monoclinic hafnium oxide, Hf-site Sr (SrHf), M_tot = 0 μ_B at q = 0, M_tot = 1 μ_B at q = -1, metastable state at q = -1 by DD-r²SCAN (remark: one charge is never the lowest (negative U)) => mass-weighted displacement ΔQ between charge states 0 and -1 6.66 amu^½ Å, maximum displacement of any atom between the q = 0 and q = -1 geometries 1.10 Å
beta-silicon nitride, N-site Sb (SbN), N site surrounded by 3 Si atoms averaging 1.74 Å away, m_tot(q = +2) = 0 μB, m_tot(q = +1) = 1 μB, q = +2 not in its ground-state configuration by DD-r²SCAN (remark: it has rearranged away from the named sites; one charge is never the lowest (negative U)) => mass-weighted displacement ΔQ between charge states +2 and +1 2.68 amu^½ Å, maximum displacement of any atom between the q = +2 and q = +1 geometries 0.20 Å